Simulation summary

formula & symmetry & functional & ρ$_{calc}$ [g/cm^3] & formation energy with respect to competing phases [meV atom⁻¹] & cohesive energy (E$_{coh}$) [eV per atom] & density of states at the Fermi energy [per eV per atom] \\
\hline
Ti$_{6}$Ru$_{3}$ZnAl$_{2}$ & I4/mmm & r2SCAN meta-GGA & 6.51 & 141 & 5.11 & 0.69 \\